First-principles data

When Ag2HgTiO4 (P-3m1) is calculated with r²SCAN, the calculated E_gap is 0.00 eV.
We ran HSE on SrCaPCl (P4/mmm) and found that its calculated Eg^dir is 0.782 eV.
We ran GGA-PBEsol on HfTiSe4 (Cmmm) and found that its formation energy is -1.07 eV per atom.
We ran GGA-PBEsol on Ba2TiNbO6 (P4/mmm) and found that its formation energy is -3.11 eV per atom.